DFT results

formula; system; theory; Cl-Al bond distance [Å]; length of the Cl-Ti bond to the substrate [Å]; vertical position with respect to the top non-H surface atom prior to adsorption [Å]
clean TiN(100) surface; "Cl atom (bonded to Al, and to Ti of the surface; one of 2 alike) of intact adsorbed AlMeCl2, adsorbed at a surface density of 0.86 × 10¹⁴ per cm²"; r2SCAN+rVV10; 2.20; 2.65; 2.5